When Ca2MnIr3 [R-3m] is calculated with r²SCAN, the max. atomic-sphere spin moment m_s is 3.61 μB.